DFT results

crystal; space group; functional; K_0 [GPa]
BaPt4Si4; I4/m; r2SCAN; 133
CuMg6CoO8; No. 123; r2SCAN+U; 175
CaLa3GaSi3; No. 25; r2SCAN; 62
SrZnIn3; No. 107; r2SCAN; 47
Ag2CuSbTe4; No. 121; r2SCAN+rVV10; 49
MoSn2; No. 140; r2SCAN; 127
Mn2CrSe3S; No. 8; r2SCAN; 58
Ca2Zn6In; P-3m1; r2SCAN; 58
Rh6Ga5; No. 71; r2SCAN; 194
V3Mo3Si2; No. 25; r2SCAN; 239
K2LiAlH6; No. 166; r2SCAN; 28
Th2Ru6C5; No. 127; r2SCAN; 257
Dy5Ru19P12; P-62m; r2SCAN; 225
Ta8Zn; I4/mmm; r2SCAN; 192
Zr4PdGe; No. 124; r2SCAN; 127
AgInGeS4; No. 82; r2SCAN+rVV10; 36